Simulation summary

DFT-r2SCAN predicts that YAgO2 (P63/mmc) has an avg. Bader vol. (Ag) of 23.8 Å^3, an avg. Bader vol. (Y) of 12.6 Å^3 and an avg. Bader vol. (O) of 14.8 Å^3.

DFT-r2SCAN predicts that Sr3InGaSi2 (Imm2) has an avg. Bader vol. (Sr) of 21.7 Å^3, an avg. Bader vol. (In) of 31.3 Å^3, an avg. Bader vol. (Ga) of 26.4 Å^3 and an avg. Bader vol. (Si) of 38.5 Å^3.